DFT results

Formula; Case; Theory; Remark; TS5 Gibbs free energy w.r.t. reactants at infinite separation (H transfer, 25 °C) [kJ/mol]
OH⁻ attack on a SiF3-Ge(GeH3)3 cluster representing SiGe with Si–Ge bond rupture in aqueous medium; associative attack at 1 molar etchant, with 3 more water molecules included explicitly; ωB97M-V/C-PCM//B3LYP-D4; "this method missed its lab check; in ωB97M-V/SMD it lies below a neighboring minimum, so is no barrier from that side"; -70.2